rhombohedral NOZr3 (R-3) by phonons alone in r2SCAN, at 300 K -> electronic mean free path ℓ at T = 300 K from r²SCAN, with any spin–orbit coupling correction included 2.5 nm, intrinsic (phonon-limited) resistivity ρ at 300 K 78.99 μΩ·cm
Cs2NaSbBr6 (Fm-3m), (221) surface by r2SCAN+rVV10 -> surface energy 0.28 J/m²
cubic HNi4 (Pm-3m) by phonons alone in PBEsol, with the spins held in order, at 300 K -> intrinsic (phonon-limited) resistivity ρ at 300 K 4.70 μΩ·cm, phonon-limited electron MFP at 300 K 27.92 nm
monoclinic Hg2Sr5 (C2/c), (100) slab by DFT (r2SCAN) -> E_vac − EF 2.47 eV
NiGeF6 (R-3) by Boltzmann equation in r2SCAN+U (remark: without scattering by spins) -> lattice thermal conductivity anisotropy κ_max/κ_min at 300 K (r2SCAN+U, BTE) 1.36, lattice thermal conductivity along the least conductive direction at 300 K (BTE, r2SCAN+U) 7.99 W/mK, average κ_lat (r2SCAN+U, 300 K) 8.96 W/mK
stannite Cu2SiTe4Zn (I-42m) by DFT (r2SCAN) -> E_f -0.23 eV per atom
orthorhombic AlFe2Pt3 (Cmmm), (010) slab by DFT (r2SCAN) -> E_vac − EF 4.86 eV
tetragonal AgGaMg2S4 (I-42m), (101) slab by DFT (r2SCAN) -> surface energy 0.65 J/m²
trigonal Ca2GdO3 (P-3m1) by Boltzmann equation in r2SCAN+rVV10 -> mode-averaged phonon linewidth normalized by frequency at 300 K in r2SCAN with van der Waals corrections 1.1 %
monoclinic Cu2GeHgS3Se (Cm) by r2SCAN, harmonic -> minimum optical phonon frequency at q = 0 (r2SCAN, imaginary given as negative) 39 1/cm, largest vibrational wavenumber at the Brillouin-zone centre (r2SCAN, LO shift omitted) 361 1/cm, r2SCAN frequency of the softest cell-doubling mode (imaginary shown as negative) 32 1/cm, r2SCAN imaginary soft-mode frequency (most negative value, 0 if none) 0 1/cm, ω_max (r2SCAN) 372 1/cm, average phonon frequency (r2SCAN) 177 1/cm
orthorhombic KO6SbW (Ima2) by r2SCAN+rVV10 -> incompressibility 103 GPa
CuBe2GaS4 (I-42m) by DFT (r2SCAN) -> shear modulus 52 GPa, elastic modulus 131 GPa
tetragonal AsCaRb (P4/nmm) by r2SCAN+rVV10 -> magnetic moment 0.00 μB per atom
hexagonal NiPrZn4 (P-6m2) by DFT (r2SCAN) (remark: 4f levels left out) -> theoretical band gap 0.00 eV
IrTe2 (P-3m1), (0001) surface by r2SCAN+rVV10 -> surface energy 0.41 J/m²
NdCu4Hg (F-43m) by DFT (PBEsol) -> atomic volume 15.6 Å³/atom
L12 NbRu3 (Pm-3m) by DFT (r2SCAN) -> volumetric mass density 11.33 g/cc, ΔE vs. competing phases 46 meV atom⁻¹, energy of cohesion 6.46 eV per atom, N(EF) 1.03 per eV per atom
LiBa2Sn6 (P-3m1) by Eliashberg theory (on r2SCAN's linear response, with PBEsol's spin-orbit correction) -> r2SCAN superconducting coherence length in the clean limit, including any spin-orbit correction 120 nm, electron–phonon coupling constant times mean square phonon energy (r2SCAN, including any spin–orbit correction) 76 meV², ω_log (r2SCAN, with any SOC correction) 7.2 meV
hexagonal LuN2Nb (P63/mmc) by hybrid DFT (HSE06) -> theoretical smallest valence-to-conduction band separation at the same k-point 0.72 eV
cubic triiron silicide (Fm-3m) by r2SCAN, for the best-conducting or the mean polarisation (remark: above a zero of ε1 at 1.23 eV that is too damped to count) -> lowest plasmon energy (best-conducting or mean polarization) 21.32 eV
TmNiGe2 (Cmcm) by DFT (r2SCAN) -> atomic volume 17.1 Å³/atom
zavaritskite (bismuth oxide fluoride) by BSE on r2SCAN -> linear dichroism in O K-edge XAS 2.75 Mb, E_CBM − E_peak for the first O K-edge XANES peak (BSE) 0.1 eV
rhombohedral Ni3RhY2 (R-3m) by DFT (r2SCAN) -> theoretical band gap 0.00 eV
LaAsTe (Pnma) by rev-vdW-DF2 -> volumetric mass density 6.68 g/cc, ΔE vs. competing phases -71 meV atom⁻¹
rhombohedral KS2Tb (R-3m) by hybrid DFT (HSE06) (remark: 4f levels left out) -> theoretical smallest valence-to-conduction band separation at the same k-point 3.95 eV
TlSe-type thallium indium sulfide, (100) slab by DFT (r2SCAN) -> surface energy 0.22 J/m²
ScPaSe4 (R-3m) by r2SCANh -> static dielectric constant 36.5
Hg3SeS2 (Cc) by vdW-DF-cx -> atomic volume 26.9 Å³/atom
hexagonal titanium(II) oxide (P-62m), (11-21) slab by DFT (r2SCAN) -> surface energy 2.09 J/m²
rhombohedral Se3Zr2 (R-3) by DFT (r2SCAN) -> ωp,mid/ωp,max (principal values) 1, solar absorptivity of a planar surface 61 %, visible light transmission (VLT) at 10 nm film thickness 61 %, localised surface plasmon Q factor (−ε1/ε2) for 633 nm light 0.00, 633 nm reflectivity 27 %, 633 nm reflectivity contrast between light polarizations 7 points
chromium orthovanadate-III by DFT (r2SCAN) -> volumetric mass density 4.04 g/cc, ΔE vs. competing phases -4 meV atom⁻¹, energy of cohesion 5.75 eV per atom
antifluorite disodium telluride, (110) slab by DFT (r2SCAN) -> surface energy 0.29 J/m²